Simulation summary

| Crystal | System | Functional | Remark | Result |
|---|---|---|---|---|
| an O vacancy with added H and F near the interface of amorphous HfO2 on amorphous SiO2 | 0.3 Å into the amorphous HfO2 from interface 1 | HISS | one site in one model; not checked against measurements | Eb (>0 bound, free-atom H and F reference), q = +1 conserved 6.94 eV; Eb (>0 bound, free-atom H and F reference), q = 0 conserved 8.29 eV; H+F co-passivation binding energy relative to one free atom of each (positive if bound), EF = E_VBM + Eg of amorphous HfO2 10.13 eV |
| O vacancy with added H and F near the interface of amorphous Al2O3 on β-Ga2O3(-201) | 1.1 angstroms inside the Al2O3 (amorphous) from interface 1 | HISS | one site in one model; a lower structure may be missing; its depth differs with its charge; not checked against measurements | Eb (>0 bound, free-atom H and F reference), q = +2 conserved 9.42 eV; binding energy (positive if bound) relative to a free H atom and a free F atom (Fermi level at the VBM of β-Ga2O3) 9.42 eV; binding energy (positive if bound) relative to a free H atom and a free F atom (Fermi level at mid-gap of β-Ga2O3) 9.42 eV |